Computed values

α-cristobalite SiO2(101) slab with 4.9 single Si–OH groups per square nanometer of surface, reaction O-SnI3* + H2O → O-SnI2(OH)* + HI (co-reactant's ligand exchange; following O-H* + SnI4 → O-SnI3* + HI; the grafted Sn is bonded to one O of the surface), simulation cell of area 1.63 nm² by r²SCAN+rVV10 (remark: this method missed its lab check on barriers; the saddle may be that of another motion) → activation barrier (from the adsorbed state) 1.14 eV, transition-state energy (relative to the separated reactants) 0.26 eV, reverse barrier (from an intermediate) 0.24 eV, overall barrier (largest rise from any state to a later one, desorption included) 1.49 eV
hydroxylated α-Al2O3(0001) (5.1 terminal OH nm⁻², 5.1 bridging OH nm⁻²), reaction O-H* + WF6 → O-WF5* + HF (first ligand exchange), simulation cell of area 1.37 nm² by r²SCAN+rVV10 (remark: this method missed its lab check on barriers; a lower path may exist) → activation barrier (from the adsorbed state) 0.84 eV, transition-state energy (relative to the separated reactants) -0.22 eV, reverse barrier (from the adsorbed products) 1.49 eV, overall barrier (largest rise from any state to a later one, desorption included) 1.05 eV
H-Ge(111) surface with each top Ge atom singly terminated, etch step (*Ge)GeH2Cl → *GeCl + GeH2(g) (GeH2 leaving), in-plane cell area of 1.25 nm² by HSE06-D3(BJ)//r²SCAN+rVV10 with a ωB97M-V cluster correction (remark: r2SCAN+rVV10 missed its lab check on barriers; the products lie above the transition state; the saddle covers only part of the step) → activation barrier 1.64 eV, overall barrier (largest rise from any state to a later one, desorption included) 2.12 eV
H-Si(110) surface with each top Si atom singly terminated, etch step (*Si)(*SiH)Si(OH)2 + H2O(g) + H2O(g) → (*Si)Si(OH)3 + *SiH2 + H2O(g) (H2O breaking the Si-Si chain bond, with a second H2O as the proton's relay; once the site has reacted with 1 H2O), in-plane cell area of 1.25 nm² by RPBE//r²SCAN+rVV10 (remark: r2SCAN+rVV10 missed its lab check on barriers) → activation barrier (from the adsorbed state) 2.33 eV, transition-state energy (relative to the separated reactants) 1.91 eV, reverse barrier (from the adsorbed products) 1.37 eV
hydroxylated anatase-phase TiO2 (001), terminal OH site density 4.7 per nm², reaction O-H* + Ti(C5Me5)(OMe)3 → O-Ti(OMe)3* + C5Me5H (first ligand exchange), surface supercell of 1.28 nm² by rev-vdW-DF2//r²SCAN+rVV10 (remark: r2SCAN+rVV10 missed its lab check on barriers; a barrierless path may exist; a lower path may exist) → activation barrier (from the adsorbed state) 1.40 eV, transition-state energy (relative to the separated reactants) 0.19 eV, reverse barrier (from the adsorbed products) 0.57 eV, overall barrier (largest rise from any state to a later one, desorption included) 1.40 eV
H/Ge(001)-(2×1), reaction Si3H8(g) + H* → SiH3* + Si2H6(g) (exchange with a surface group; the two bonds swap partners) at a surface Sn atom next to Ge, surface supercell of 2.56 nm² by r²SCAN+rVV10 (remark: not checked against measurements) → activation barrier (from the adsorbed state) 1.83 eV, transition-state energy (relative to the separated reactants) 1.39 eV, reverse barrier (from the adsorbed products) 2.09 eV, overall barrier (largest rise from any state to a later one, desorption included) 1.83 eV
hydroxylated m-HfO2(-111) with 2.3 terminal and 2.3 bridging OH per nm², reaction O-H* + AlMeCl2 → O-AlCl2* + CH4 (first ligand exchange), simulation cell of area 1.31 nm² by r²SCAN+rVV10 (remark: this method missed its lab check on barriers; a barrierless path may exist) → activation barrier (from the adsorbed state) 0.79 eV, transition-state energy (relative to the separated reactants) -2.33 eV, reverse barrier (from the adsorbed products) 1.44 eV